At the HSE06 on r2SCAN geometries level, an O atom (bonded to 3 In and 2 Zn at 2.08 to 2.43 Å) in amorphous InGaZnO4 generated with a cooling rate of 270 K/ps (defect-free, melt-quenched sample 7) (remark: such values missed their lab check; a learned potential made the glass) shows a C_Q (e²qQ/h) of ¹⁷O of 1.84 MHz.